First-principles data

Task: estimate the HSE06 hybrid DFT result for N on O's site next to N on O's site in theta-Al2O3 in C2/m (charge -1, spin 1/2, on the O site with 3 Al at a mean 1.79 Å and the O site with 3 Al at a mean 1.79 Å, about C2h symmetry, nucleus: Al with 1 N at 1.85 Å and 5 O at 1.90 to 2.05 Å, 1.85 Å from the atom with the most spin, mean of 2 alike) (remark: this charge is never the stable one; the isotropic part lacks core polarization).
Answer: ²⁷Al principal hyperfine constant A_ii (smallest in magnitude) -19.3 MHz, aluminum-27 A-tensor principal value ranked second by magnitude -19.5 MHz and ²⁷Al principal hyperfine constant A_ii (largest in magnitude) -21.4 MHz

Q: What does LAK on r2SCAN geometries give for an O atom (bonded to 2 In, 1 Ga and 1 Zn; 3.84 Å from the defect) at an O vacancy holding one H (charge -1; as H on metal; the missing O was bonded to 1 In and 3 Zn; nearest metals Zn at 1.7 Å, Zn at 1.9 Å, In at 2.0 Å, Zn at 2.1 Å and Zn at 3.3 Å) in amorphous In-Ga-Zn oxide (In:Ga:Zn = 3:1:2) (remark: such values missed their lab check; a learned potential made the glass; it may ionize in a larger cell; metals trap two of the electrons, and in HSE06 such forms are almost never as stable as charge +1)?
A: The nuclear quadrupole coupling constant C_Q of ¹⁷O is 2.70 MHz.

Task: estimate the rev-vdW-DF2//r2SCAN+rVV10 result for the reaction Zr* + NMe3(g) → Zr(NMe3)* at the added Zr atom (originally bonded to 6 F) on β-ZrF4(100) slab with one ZrF4 unit added (surface area of 1.54 nm² per cell) (remark: not checked against measurements).
Answer: reaction energy of the ligand's uptake -1.36 eV

Q: What does r2SCAN+rVV10 give for an AbC CbA-derived ZrSSe/ZrS2 bilayer with the upper ZrSSe layer translated by 5/12 of the long diagonal, S-Zr-Se from the bottom (stacking written bottom to top (capitals = anions), both layers on one strained lattice, AbC AcB at 1/3) (remark: not checked against measurements)?
A: The relative energy ΔE (reference: AbC AcB stacking) is 6.67 meV per unit cell, the interlayer distance between facing atomic planes is 3.112 Å and the potential step (top vacuum minus bottom vacuum) is -34.4 mV.

Q: What does rev-vdW-DF2 give for the band of the symmetric Si-C stretch of CH3 bonded to Si (mixed with the symmetric Si-O stretch of O bonded to two Si; 4 modes per cell) on α-cristobalite SiO2(101) with 2.4 OSiMe3 and 2.4 OH per nm² (1.6 nm² cell) (remark: such values missed their lab check in r2SCAN+rVV10; one of several forms of this termination; less sure, as it couples to atoms that were held)?
A: The mean harmonic wavenumber weighted by IR intensity is 582 cm^-1.

Q: What does B3LYP-D4/C-PCM give for the Si(OH)3-Si(GeH3)3 SiGe cluster model with its Si-Si bond oxidized by peroxyacetic acid in aqueous solution (1 M etchant, +3 explicit H2O, multi-step oxidation) (remark: this method missed its lab check)?
A: The free energy difference at 25 °C between the two points that fix the ωB97M-V barrier (upper minus lower) is 72.9 kJ/mol.

Task: estimate the DD-PBE0 result for interstitial hydrogen in amorphous indium aluminum zinc oxide (In:Al:Zn = 3:1:2) (mean over sites, E_F = E_c, versus ½H2) (remark: a learned potential made the glass; not checked against measurements).
Answer: formation energy at charge +1 -0.34 eV and formation energy in charge state -1 (hydride configurations only for charge -1) 0.70 eV

Task: estimate the HSE06 hybrid DFT result for Nb on Si's site in 4H-SiC in P63mc (4H polytype, quasi-cubic (k) Si site, neutral, 1 unpaired electron) (remark: rough, as its electronic state depends on the k-points; the force constants are rough).
Answer: spring constant for stretching between niobium and the closest carbon atom 15.3 eV/Å², k_stretch(Nb–C) for the 2nd closest C atom to Nb 13.1 eV/Å², spring constant for stretching between niobium and the 3rd closest carbon atom 11.2 eV/Å² and spring constant along the line from niobium to the 4th closest carbon atom 9.8 eV/Å²

Q: What does DFT-LDA give for cubic zinc-blende GaN with 4.17% of the cations substituted by Zn and 4.17% by Sn (zero external stress, random alloy modelled by one Ga44Zn2Sn2N48 SQS) (remark: not checked against measurements)?
A: The energy relative to the wurtzite-type (B4) structure is 17.6 meV per formula unit.

Q: What does r2SCAN ΔSCF give for a complex of barium at the hafnium position and carbon at the oxygen position in m-HfO2 (charge +2, on the O site with 3 Hf at 2.04 to 2.14 Å, atom: C with 2 O at 1.30 to 1.33 Å and 2 Hf at 2.39 to 2.65 Å, part of the defect) (remark: such values missed their lab check)?
A: The initial-state contribution to the C 1s core-level shift relative to interstitial C in charge state +4 is -2.76 eV.

Task: estimate the r2SCAN ΔSCF on r2SCAN+rVV10 geometries result for a surface O atom (bonded to H and 2 La, and to Si of the adsorbate; donating an H bond to Cl; 0.3 Å above the adsorbate-free surface's top heavy atom; one of 2 alike) beside reacted SiH2Cl2 (split into SiH2 (on O) and 2 × Cl (on La)) on hydroxylated hexagonal La2O3(0001), with 10.0 OH per nm² (coverage 0.83 per nm²) (remark: its lab check passed, but had no case like this; one of several forms of this termination; the surface is metastable, as it has a lower form; the substrate's O line converged slowly; other products may be lower).
Answer: O 1s BE shift from the substrate line (initial-state part only) 2.86 eV

Q: What does r2SCAN meta-GGA give for a Si dangling bond back-bonded to three Si atoms near the Al2O3/Si(001) interface (0.5 Å into the Si from interface 2, the lower (001) face of Si against Al2O3, total charge 0, reaction: Si-H → H in one of that atom's back bonds) (remark: one path at one site in one model; the same calculation in HSE06 missed its lab check)?
A: The energy barrier from the initial state to the transition state is 1.60 eV, the reverse barrier is 0.27 eV and the reaction energy ΔE_r (E_FS − E_IS) is 1.34 eV.

Q: What does rev-vdW-DF2 give for the band of the O-H stretch of OH bonded to Ga (one mode per cell) at the reacting site after the step O-SiH2(NHtBu)* + H2O → O-SiH2(OH)* + tBuNH2 (earlier: SiH2(NHtBu)2 binds at O-H and loses NHtBu as tBuNH2) on amorphous InGaZnO4 slab bearing 6.9 OH per square nanometer of surface (in-plane cell area of 1.2 nm²) (remark: such values missed their lab check in r2SCAN+rVV10; one small patch, and a learned potential made the glass; the product may have lower forms)?
A: The harmonic wavenumber is 3659 cm^-1.

Task: estimate the r2SCAN meta-GGA result for an O vacancy with added H near the Al2O3/Ga-terminated GaAs(001) interface (0.1 Å into the amorphous Al2O3 from interface 1, the upper cation-terminated (001) face of GaAs against Al2O3) (remark: one site in one model; includes a wider rearrangement of the stack; a lower structure may be missing; not checked against measurements).
Answer: hydrogen binding energy relative to the interstitial 5.5 Å inside amorphous Al2O3, with the Fermi level at the GaAs conduction band minimum (positive if bound) 0.50 eV

Task: estimate the r2SCAN+rVV10//rev-vdW-DF2 result for RuO4* → RuO3* + O* on Al/Ru-terminated RuAl(110) (remark: this method puts whole depositions too far uphill; the slab's lower magnetic state isn't used).
Answer: reaction energy for separately adsorbed reactants and products -0.18 eV

Task: estimate the harmonic transition-state theory on r2SCAN+rVV10//rev-vdW-DF2 result for the reaction AlH(CH3)2* → AlH(CH3)* + CH3* on Al/Sc-terminated Al3Sc(111) precovered with 10.3 Sc per nm² (1.16 nm² cell) (remark: the same calculation in rev-vdW-DF2 missed its lab check on clean surfaces' barriers; may include the slab's own magnetism; an adsorbed state may be short-lived; the program warned about an electronic state; further bonds break past the saddle).
Answer: common logarithm of the rate constant of the back reaction in s⁻¹ per site, at 300 °C and unit coverages 9.0

Q: What does ωB97M-V/SMD//B3LYP-D4 give for the rupture of the Si–N linkage of Si(OH)3–NHSi(NH2)3 (a molecular model of silicon nitride) on reaction with the F⁻ ion in water (associative attack at 1 molar etchant, with 3 more water molecules included explicitly) (remark: this method missed its lab check; ωB97M-V's Si-N barriers are far below those from measured etch rates)?
A: The effective activation Gibbs energy at 25 °C (maximum rise above the lowest preceding minimum, reactants included) is 72.2 kJ/mol, the log10 of the pseudo-first-order Eyring rate constant per bond in s⁻¹ at 25 °C and 1 mol/L etchant is 0.1 and the log10 k_Eyring (second order, per bond, k in L mol⁻¹ s⁻¹, dilute limit, 25 °C) is 0.1.

Q: What does r2SCAN+rVV10//rev-vdW-DF2 give for the reaction CCHCHO* → CHCHC* + O* on Pt(111) (remark: the same calculation in rev-vdW-DF2 missed its lab check)?
A: The forward activation barrier from the adsorbed reactant is 2.01 eV.

Q: What does HSE06 on r2SCAN geometries give for an O atom (neighbours Zn at 1.89 Å (which has 3 O), Zn at 1.97 Å (4 O), Zn at 2.01 Å (4 O), In at 2.23 Å (4 O); 3.37 Å from the defect) at an O vacancy holding one H (charge 0; as H on metal; the missing O was bonded to 3 In; nearest metals In at 2.1 Å, In at 2.2 Å, In at 2.8 Å, In at 3.5 Å and Zn at 3.6 Å) in amorphous In-Zn-O with In:Zn = 1:5 (remark: not checked against measurements; a learned potential made the glass; it may ionize in a larger cell; this form is never the stable one in HSE06)?
A: The isotropic component of the ¹⁷O hyperfine tensor is -81.0 MHz, the smallest-magnitude ¹⁷O A-tensor principal component is -69.0 MHz, the principal value of A(¹⁷O) with the second-largest magnitude is -70.0 MHz and the largest-magnitude principal value of the ¹⁷O hyperfine tensor is -104 MHz.

Q: What does r2SCAN+rVV10 give for a bilayer of CdI2-prototype PbBr2 with antiparallel layers sliding from the AbC AcB to the AbC BaC stacking (stacking sequence read from the bottom up, capital letters denote anions) (remark: not checked against measurements)?
A: The 2D elastic stiffness constant C11 of the monolayer is 15.8 N/m and the 2D elastic stiffness constant C12 of the monolayer is 3.8 N/m.

Task: estimate the RPBE ΔSCF on r2SCAN+rVV10 geometries result for a surface Cu atom (bonded to 8 Cu, and to Si of the adsorbate; level with the adsorbate-free surface's top heavy atom) beside reacted SiCl4 (split into Cl3Si (on Cu) and Cl (on Cu)) on clean (100) surface of copper (adsorbed at an areal density of 0.99/nm²) (remark: its lab check passed, but had no case like this; other products may be lower).
Answer: Cu 2p3/2 BE (vs. E_F, one-point calibration to experiment) 933.15 eV and ΔE_B(Cu 2p3/2) relative to the substrate line 0.34 eV

Q: What does rev-vdW-DF2 give for a bilayer of PtSSe (Se-Pt-S from the bottom) on SnS2 in AbC AbC stacking (sites lettered from the bottom, anions in capitals, strained to a common lattice) (remark: not checked against measurements)?
A: The valence-band maximum (VBM) vs. vacuum above the slab is -6.537 eV and the vacuum-aligned CBM (top-side vacuum reference) is -6.147 eV.

Task: estimate the PBEsol on rescaled r2SCAN geometries result for cleavage on the (10-14) plane of AlN in P63mc (wurtzite structure, cut between atomic planes 0.38 Å apart, with Al outermost on both sides) (remark: not checked against measurements; may be of another magnetic state; may depend on the slab's thickness).
Answer: rigid decohesion energy (sum over both surfaces, no relaxation) 7.68 J/m^2

Task: estimate the optB88-vdW//rev-vdW-DF2 result for CHOH(ads) → HCO(ads) + H(ads) on tetragonal MoSi2(110) (Mo/Si termination) (remark: not checked against measurements).
Answer: reaction energy for separately adsorbed reactants and products -1.03 eV

Task: estimate the r2SCAN meta-GGA result for rutile GeO2 (P42/mnm) with Cl at 2.08% of the O positions and a dopant density of 1.5 × 10²¹ /cm³ (regularly spaced neutral dopants, constrained to the pristine r2SCAN cell, no SO coupling) (remark: not checked against measurements).
Answer: dopant-induced VB edge shift (host-core reference) -0.021 eV, Bloch character retained by the valence band edge 96 %, VBM weight on Cl 1.9 %, dopant-induced CB edge shift (host-core reference) -0.030 eV, spectral weight retained by the conduction band edge 98 % and chlorine character of the conduction band edge 1.3 %

Q: What does HSE06 hybrid DFT give for chlorine at the sulfur position in 2H-WS2 in P63/mmc, no. 194 (total magnetization (μB): 0 for q = +1, 1 for q = 0) (remark: from an extrapolated curve; such barriers missed their lab check, and real ones can be far lower)?
A: The classical e⁻ capture barrier (CCD curve crossing, q_initial = +1) is 0.14 eV.

Q: What does harmonic transition-state theory on RPBE//rev-vdW-DF2 give for the reaction Rh(C2H4)2(acac)* → Rh(CH3C(O)CHC(CH2)O)(C2H4)2* + H* on Rh(211) precovered with 7.9 O per nm² (1.78 nm² cell, acac: acetylacetonate) (remark: the surface itself rearranges; may be too fast, as any rise to the separated fragments isn't counted; the reactant is unbound in this method, so this means little)?
A: The log10(k_1/s⁻¹), forward step, T = 200 °C is -6.5, the log10(k_1/s⁻¹), forward step, T = 300 °C is -3.2 and the log10(k_1/s⁻¹), forward step, T = 400 °C is -0.9.

Task: estimate the r2SCAN+rVV10 result for the reaction HF(g) → F(surface) + 1/2 H2(g) on originally adsorbate-free Si(111) in the (2×2) adatom/rest-atom reconstruction, with 10.4 F nm⁻² added by adsorption (surface area of 1.53 nm² per cell) (remark: this method missed its lab check on metals; a rebuilt layer, which a real surface needn't reach).
Answer: average reaction energy from zero to this coverage -1.89 eV

Q: What does LAK on r2SCAN geometries give for an O atom (bonded to 2 In, 1 Ga and 1 Zn; 3.13 Å from the defect) at an O vacancy holding one H (charge +1; as H on metal; the missing O was bonded to 1 In, 2 Ga and 1 Zn; nearest metals Ga at 1.8 Å, In at 2.0 Å, Ga at 2.6 Å, Zn at 3.1 Å and Ga at 3.2 Å) in a-InGaZnO (In:Ga:Zn = 3:2:1) (remark: such values missed their lab check; a learned potential made the glass)?
A: The nuclear quadrupole coupling constant C_Q of ¹⁷O is 3.79 MHz.

Task: estimate the PBE0-D3(BJ)//ωB97X-D3(BJ) result for dissociative electron attachment to gas-phase Mn(SiH3)(CO)4 forming SiH3⁻ and Mn(CO)4 (remark: not checked against measurements; a ground state's spin is unsure).
Answer: thermochemical threshold at 0 K 1.10 eV

Task: estimate the DD-PBE0 on HSE06 geometries result for a complex of silicon at the zirconium position and interstitial oxygen in baddeleyite (ZrO2) (charge +1, spin 1/2, about C1 symmetry, nucleus: O with 3 Zr at 2.05 to 2.12 Å, 2.54 Å from the atom with the most spin).
Answer: isotropic part of the ¹⁷O hyperfine tensor -1.87 MHz, A_dip(¹⁷O) (A∥ = A_iso + 2A_dip) -3.29 MHz, ¹⁷O nuclear quadrupole coupling e²Qq/h 2.31 MHz and atomic spin population (Voronoi partitioning) 0.017 electrons

Q: What does r2SCAN molecular dynamics give for the recoil ejection of H from the surface of H/Mo(110) at a coverage of 3.6 atoms/nm² (T = 0 K, cell area A = 0.84 nm², E_recoil = 3.306 eV, outward and ⊥ surface, outermost H bound to 3 substrate Mo atoms, single trajectory)?
A: The increase in potential energy at t = 2.19 fs is 0.49 eV, the increase in potential energy at t = 4.71 fs is 1.47 eV, the increase in potential energy at t = 7.39 fs is 2.26 eV, the increase in potential energy at t = 11.99 fs is 2.83 eV and the increase in potential energy at t = 18.72 fs is 3.06 eV.